Simulation summary

In6Se3S (space group Pm, No. 6) was studied in PET-OMAD-S (machine-learned potential), where its cell volume per atom equals 25 Å³/atom.
Within PBEsol, NbAu5 (space group Cmmm) (-0.8% uniaxial strain along [001]) is found to have a cell volume per atom of 17 Å³/atom.